DFT results

Crystal & Symmetry & Theory & Remark & E$_{f}$ [eV per atom] & experiment \\
\hline
Ba$_{2}$S$_{6}$Sc$_{2}$Sr & I4mm, No. 107 & DFT-PBEsol & - & -2.02 & - \\
Cd3MgZn4S5Se3 & Cm & DFT-PBE & - & -0.76 & - \\
ordered W$_{0.5}$Mo$_{0.5}$SeTe & Pm, No. 6 & DFT-r2SCAN & doubtful: it includes the strain energy of another functional's geometry & -0.43 & - \\
AlGa$_{4}$InN$_{6}$ & Cm, No. 8 & SevenNet-l3i5+D3(BJ) (machine-learned potential) & - & -0.64 & - \\
Al$_{2}$CoMo$_{12}$Pt & Fm-3, No. 202 & DFT-PBE & - & -0.12 & - \\
RbKBa6 & P-6m2 & DFT-PBE & doubtful: it includes the strain energy of another functional's geometry & 0.11 & - \\
Pd4TeS7 & R3 & DFT-PBE & - & -0.19 & - \\
cuprite (Cu$_{2}$O) & - & DFT-PBEsol & - & -0.38 & formation enthalpy -168.6 kJ/mol (cubic) \\